Computed values

r2SCAN+rVV10//rev-vdW-DF2 run on the reaction SiI3* → SiI2* + I* on Mo(110) (remark: the same calculation in rev-vdW-DF2 missed its lab check; a reactant or product has no intact minimum; further bonds break past the saddle) finished: activation barrier from the adsorbed reactant = 0.02 eV
RPBE//rev-vdW-DF2 run on reaction Ru(EtCp)(dmpd)* → Ru(cyclo[C(CHCH3)CHCHCHCH])(dmpd)* + H* on Ru(0001) precovered with 10.1 H per nm², 1.59 nm² cell, dmpd: 2,4-dimethylpentadienyl (remark: the search may have missed a lower arrangement of the layer; the reactant is unbound in this method, so this means little) finished: activation barrier from the adsorbed reactant = 1.10 eV
optB88-vdW//rev-vdW-DF2 run on dissociation of adsorbed CH3CHC into CH2CHC* and H* on Si-terminated TaSi2(10-12) (remark: the same calculation in rev-vdW-DF2 missed its lab check) finished: activation barrier from the adsorbed reactant = 0.96 eV
RPBE//rev-vdW-DF2 run on the reaction Si2H6* → 2 SiH3* on Si-terminated C54-TiSi2(111) precovered with 8.8 Si per nm², 1.36 nm² cell (remark: the reactant is unbound in this method, so this means little) finished: activation barrier from the adsorbed reactant = 1.11 eV
r2SCAN+rVV10//rev-vdW-DF2 run on decomposition of surface-bound CH2NH to surface-bound CH2 and NH on aluminum-terminated RuAl(100) (remark: the same calculation in rev-vdW-DF2 missed its lab check) finished: activation barrier from the adsorbed reactant = 1.52 eV, energy of the transition state relative to the gas-phase reactant = -0.17 eV
rev-vdW-DF2 run on H loss from adsorbed CH2C(CH2)NH2 to give CH2C(CH)NH2* and H* on β-Mo2N(001) with Mo/N termination (remark: this method missed its lab check; the program warned about an electronic state) finished: activation barrier from the adsorbed reactant = 0.51 eV
optB88-vdW//rev-vdW-DF2 run on fragmentation of surface-bound SiBr2N(CH3)2 into surface-bound N(CH3)2 and SiBr2 on the silicon-terminated (10-11) face of MoSi2 in its hexagonal form (remark: the same calculation in rev-vdW-DF2 missed its lab check; the saddle has no imaginary mode on a rigid slab; the barrier may be too low, as DFT didn't follow the whole path) finished: activation barrier from the adsorbed reactant = 0.40 eV
rev-vdW-DF2 run on dissociation step *W(CO)4 → *W(CO)3 + *CO on the (110) facet of W (remark: this method missed its lab check; the barrier may be far too high, as the path may not begin at the reactant's lowest pose) finished: activation barrier from the adsorbed reactant = 0.63 eV
r2SCAN+rVV10//rev-vdW-DF2 run on the reaction Ti(N(CH3)2)2(NH2)Cl* → Ti(N(CH3)2)2(NH2)* + Cl* on N/Ti-terminated TiN(100) (remark: the same calculation in rev-vdW-DF2 missed its lab check; the top lies below the separated reactants or products) finished: activation barrier from the adsorbed reactant = 1.19 eV
RPBE//rev-vdW-DF2 run on CH3NHC* → CH2NHC* + H* on Ni(111) finished: activation barrier from the adsorbed reactant = 1.57 eV
r2SCAN+rVV10//rev-vdW-DF2 run on dissociation of surface-bound cyclo[C(CH2CH3)(SiI3)CHCHCHCH] into cyclo[C(CH2CH3)(SiI2)CHCHCHCH]* and I* on NiSi2(111) terminated by Si (remark: the same calculation in rev-vdW-DF2 missed its lab check; the barrier may be too low, as DFT didn't follow the whole path) finished: activation barrier from the adsorbed reactant = 0.85 eV, energy of the transition state relative to the gas-phase reactant = -0.36 eV
rev-vdW-DF2 run on N(CH3)3* → CH3N(CH2)CH3* + H* on Cu(111) (remark: this method missed its lab check) finished: activation barrier from the adsorbed reactant = 1.13 eV, energy of the transition state relative to the gas-phase reactant = 0.30 eV
RPBE//rev-vdW-DF2 run on CHCHCH* → C2H2* + CH* on Si-terminated PtSi(011) (b < a < c) (remark: the surface itself rearranges) finished: activation barrier from the adsorbed reactant = 2.57 eV
rev-vdW-DF2 run on elementary step SiF* → F* + Si* on the Ni-terminated (100) surface of δ-phase Ni2Si in the b < a < c axis setting (remark: this method missed its lab check) finished: activation barrier from the adsorbed reactant = 1.01 eV
r2SCAN+rVV10//rev-vdW-DF2 run on reaction Sc(Me-amd)Cp2* → ScCp2* + Me-amd* on Al/Sc-terminated Al3Sc(111), Me-amd: N,N'-dimethylacetamidinate (remark: the same calculation in rev-vdW-DF2 missed its lab check; only an estimate, as no saddle converged) finished: activation barrier from the adsorbed reactant = 0.33 eV, energy of the transition state relative to the gas-phase reactant = -0.96 eV
optB88-vdW//rev-vdW-DF2 run on HCOOH* → COOH* + H* on Rh(111) (remark: the same calculation in rev-vdW-DF2 missed its lab check; the saddle is mainly another motion than the bond's breaking) finished: activation barrier from the adsorbed reactant = 0.49 eV, energy of the transition state relative to the gas-phase reactant = -0.28 eV
RPBE//rev-vdW-DF2 run on dissociation of adsorbed C2H4 into CH2CH* and H* on Si-terminated Mo3Si(110) finished: activation barrier from the adsorbed reactant = 0.78 eV, energy of the transition state relative to the gas-phase reactant = 0.63 eV
optB88-vdW//rev-vdW-DF2 run on elementary step Hf(NH)Br* → Hf(NH)* + Br* at the Hf/N-terminated (100) surface of HfN (remark: the same calculation in rev-vdW-DF2 missed its lab check; the program warned about an electronic state) finished: activation barrier from the adsorbed reactant = 0.81 eV
optB88-vdW//rev-vdW-DF2 run on cyclo[C(CH2CH3)CH2CH2CH2CH2]* + * → cyclo[C(CH2CH3)CH2CH2CH2CH]* + H* on NiSi(111) (Ni/Si-terminated) (remark: the same calculation in rev-vdW-DF2 missed its lab check) finished: activation barrier from the adsorbed reactant = 1.38 eV
rev-vdW-DF2 run on elementary step CH2CHNH2* → CH2CHNH* + H* at the Al/Ni-terminated (110) surface of NiAl (remark: this method missed its lab check) finished: activation barrier from the adsorbed reactant = 0.86 eV, energy of the transition state relative to the gas-phase reactant = 0.00 eV
r2SCAN+rVV10//rev-vdW-DF2 run on elementary step CH3Cl* → CH3* + Cl* at the Al/Ir-terminated (110) surface of IrAl (remark: the same calculation in rev-vdW-DF2 missed its lab check) finished: activation barrier from the adsorbed reactant = 0.88 eV, energy of the transition state relative to the gas-phase reactant = 0.31 eV
optB88-vdW//rev-vdW-DF2 run on dissociation step *Co(CH2CHCH2)(CO)2 → *Co(CO)2 + *CH2CHCH2 on the (0001) facet of Co (remark: the same calculation in rev-vdW-DF2 missed its lab check) finished: activation barrier from the adsorbed reactant = 0.49 eV
RPBE//rev-vdW-DF2 run on surface step SiH2F(ads) → SiHF(ads) + H(ads) on CsCl-structured RuSi(110) with mixed Ru/Si termination finished: activation barrier from the adsorbed reactant = 0.60 eV
rev-vdW-DF2 run on reaction Cu(hfac)2* → Cu(hfac)* + hfac* on Al-terminated θ-CuAl2(001) precovered with 3.8 CH3 per nm², 1.83 nm² cell, hfac: hexafluoroacetylacetonate (remark: this method missed its lab check on clean surfaces' barriers; the surface itself rearranges; it may split as it lands; the saddle has no imaginary mode on a rigid slab; the search may have missed a lower arrangement of the layer) finished: activation barrier from the adsorbed reactant = 0.13 eV